Calculated properties

When α-Cr2CaO4 is calculated with r2SCAN+U, the hole mass (along a) is 4.4 m_e and the hole mass (along c) is 22 m_e.
We ran r²SCAN on IrBiSr2O6 (space group R-3, No. 148) and found that its sizes of spin moments (with spin-orbit coupling, Ir) is 0.61 μB.